DFT results

InP (111)A (clean, 2x2 reconstruction), neutral C atom on P's site, 1.80 nm² cell
functional: HSE06-D3(BJ)//r²SCAN+rVV10
remark: r2SCAN+rVV10 missed its lab check; a carrier lies partly on the slab's underside; its electronic state is in doubt
segregation energy from the sixth atomic layer to the second atomic layer (a fourfold site) (negative if favourable): 0.13 eV
segregation energy from the sixth atomic layer to the second atomic layer (a threefold site) (negative if favourable): -0.10 eV
segregation energy from the sixth atomic layer to the fourth atomic layer (negative if favourable): 0.12 eV

clean GaAs(001)-β2(2×4), neutral B atom on Ga's site, 2.55 nm² cell
functional: r²SCAN+rVV10
remark: this method missed its lab check
segregation energy from the sixth atomic layer to the second atomic layer (a fourfold site) (negative if favourable): 0.19 eV
segregation energy from the sixth atomic layer to the second atomic layer (a threefold site) (negative if favourable): -0.09 eV
segregation energy from the sixth atomic layer to the fourth atomic layer (negative if favourable): -0.07 eV